Simulation summary

Q: What does r2SCAN+D3(BJ) give for I substituting for Se (site 2 of 4) in TiMo3Se8 in P-6m2 (1 in 24)?
A: The lattice constant a is 3.350 Å, the lattice constant c is 25.96 Å, the mean distance from the doped site to its 3 nearest neighbours is 2.786 Å and the change in volume per atom is 0.993 %.

Q: What does HISS give for the (110) surface of Y2NiZn intermetallic in P4/mmm (film thickness 12.1 Å)?
A: The work function is 3.34 eV.